compound & case & method & remark & E$_f$ at the most stable site (q = +1) [eV] & lowest formation energy over sites at charge -1, considering only hydride configurations at -1 [eV] & ΔE$_f$ of OH adjacent to two trapped electrons at its lowest-energy site (q = -1) [eV] \\
\hline
H interstitial in amorphous InGaZnO$_4$ (cooling rate 3 K/ps) & sample #2 (168 atoms), Fermi level at the CBM, relative to ½H$_2$ & HISS & a learned potential made the glass; not checked against measurements & -0.58 & 0.46 & 0.25 \\